Task: estimate the PBE0 result for LiAuCl2 (P3m1).
Answer: calculated minimum direct energy gap 2.890 eV

Q: What does r2SCAN+D3(BJ) give for SnZnO2 (P4mm) (remark: doubtful)?
A: The direction-averaged hole mass mh (harmonic mean) is 2.213 m_e.

Task: estimate the GGA-PBE result for NbTiSi4 (F222) (external pressure of 2.5 GPa).
Answer: lattice parameter along the a axis 4.799 Å, b lattice parameter 8.290 Å, lattice constant c 8.588 Å, mass per unit volume 4.920 g/cm3 and ⟨dNN⟩ 2.539 Å

Task: estimate the MACE-MPA-0 (machine-learned potential) result for Pb2HfSnO6 (Pmm2) (remark: without LO-TO splitting).
Answer: highest Γ-point phonon frequency 709 cm^-1

Task: estimate the PET-OMat-S (machine-learned potential) result for Fe6PtMn (P4/mmm).
Answer: E_form 0.0 eV/atom

Q: What does SevenNet-l3i5 (machine-learned potential) give for La2TiRuO6 (P4/mmm) (remark: without LO-TO splitting)?
A: The highest Γ-point phonon frequency is 713 cm^-1.

Task: estimate the GGA-PBEsol result for Pd2Au3Cu2Si3 (P2/m) (under uniaxial strain of +0.8% in the [010] direction).
Answer: calculated VBM–CBM gap 0.0 eV

Q: What does GGA-PBE give for InAg3Li4S4 (P-43m)?
A: The E_form is -0.6 eV/atom.